Calculated properties

Crystal & Symmetry & Theory & Remark & Result \\
\hline
tetragonal Ba4Ga2GeIr4Si & I4mm & DFT (PBEsol) & - & E_form -0.6 eV/atom \\
rhombohedral MgS4Sn3 & R-3m & HSE06 hybrid DFT & - & theoretical electronic band gap 0.0 eV \\
ZrPd5Ag2 & I4/mmm & MGGAC & - & D(E) averaged from about 0.2 eV below to about 0.2 eV above E_F 0.347 states/eV per atom \\
monoclinic HfO6Zr & Pm & DFT-LDA & doubtful & electron band mass 1.04 mₑ \\
tetragonal PbTe4Zn3 & I-42m & PET-OMAD-S+D3(BJ) (machine-learned potential) & - & lowest zone-center optical phonon frequency (negative if imaginary) 25.98 cm^-1 \\
rhombohedral Al7As3P4 & R3m & TASK & - & electron band mass 0.33 mₑ \\
tetragonal CaFeGe2Ir & I-4m2 & DFT-LDA & - & mean atomic volume 16 Å³/atom \\
orthorhombic Co2InLu & Pmma & PET-OMat-S (machine-learned potential) & - & E_form -0.2 eV/atom \\